With DFT-r2SCAN, we obtain for Pd7Se4 (P21212) a shear modulus of 29 GPa and a Young's modulus (Y) of 81 GPa.
Calculations on Sc5SiN5 (P4/mmm) with DFT-r2SCAN yield a shear modulus of 154 GPa and a Young's modulus (Y) of 367 GPa.
With DFT-r2SCAN, we obtain for Ni9Cu3O (P-31m) a shear modulus of 84 GPa and a Young's modulus (Y) of 221 GPa.
With DFT-r2SCAN, we obtain for pyrochlore Tl2Rh2O7 a shear modulus of 78 GPa and a Young's modulus (Y) of 206 GPa.
With DFT-r2SCAN, we obtain for D023 MnPd3 (I4/mmm) a shear modulus of 55 GPa and a Young's modulus (Y) of 149 GPa.
Calculations on Fe2Ag3B (P21/m) with DFT-r2SCAN yield a shear modulus of 41 GPa and a Young's modulus (Y) of 110 GPa.
Calculations on Li2CuAl (F-43m) with DFT-r2SCAN yield a shear modulus of 36.9 GPa and a Young's modulus (Y) of 91.3 GPa.
With r²SCAN+rVV10, we obtain for In4SbP3 (I-42m) a shear modulus of 30 GPa and a Young's modulus (Y) of 78 GPa.
Calculations on W3Mo2O15 (Cc) with r²SCAN+rVV10 yield a shear modulus of 30 GPa and a Young's modulus (Y) of 73 GPa.
Calculations on CsCa2NH2 (P-3m1) with r²SCAN+rVV10 yield a shear modulus of 28 GPa and a Young's modulus (Y) of 69 GPa.
With DFT-r2SCAN, we obtain for NaAu3Hf2O6 (C2/m) a shear modulus of 37 GPa and a Young's modulus (Y) of 99 GPa.
With DFT-r2SCAN, we obtain for Ba2WRe2O12 (C2/c) a shear modulus of 15 GPa and a Young's modulus (Y) of 38 GPa.